Task: estimate the transition-state theory on HSE06-D3(BJ)//r2SCAN+rVV10 (no better than guessing on published processes) result for the initial uptake of Si2H6 with no inhibitor on clean silicon (100) with p(2×2) buckled dimers versus amorphous HfO<sub>2</sub> with OH groups at a density of 6.7 nm⁻² (precursor pressure of 10 Pa) (remark: r2SCAN+rVV10 missed its lab check on sticking probabilities; first steps on ideal surfaces, not a film's selectivity; one patch of a glass that a learned potential made; the limits are for a further step that takes 1 s or no time; this approach missed its lab check on selectivity).
Answer: lower bound of the common logarithm of the bare Si to HfO<sub>2</sub> uptake-rate ratio at T = 500 °C 2.4, lower bound of the common logarithm of the bare Si to HfO<sub>2</sub> uptake-rate ratio at T = 600 °C 1.5, upper limit of log10 selectivity (ratio of uptake rates) for bare Si over HfO<sub>2</sub> at 500 °C 3.8 and upper limit of log10 selectivity (ratio of uptake rates) for bare Si over HfO<sub>2</sub> at 600 °C 3.4